Computed values

We ran RPBE//rev-vdW-DF2 on the reaction Co(tmeda)Cl2* + SiI3* → Co(tmeda)Cl* + SiClI3* on Si-terminated CoSi2(111) (tmeda: tetramethylethylenediamine) (remark: this method puts whole depositions too far uphill) and found that its reaction energy (each species adsorbed separately) is 0.25 eV. We ran r²SCAN-D4/SMD//B3LYP-D4 on the reaction of the OH⁻ anion with Ga(OH)2(H2O)–PH2 (model compound for GaP) that cleaves the Ga–P linkage in water (3 further explicit waters, etchant at 1 mol/L, an alternative to the lowest path found, hydrolysis) (remark: this method missed its lab check; the metal has fewer neighbors than in many solids, so may react far more easily than its film; the metal may hold too few waters; ωB97M-V's barriers on metals are below measured ones) and found that its Gibbs energy barrier at 25 °C (largest rise from the reactants or any minimum reached first) is 98.1 kJ/mol.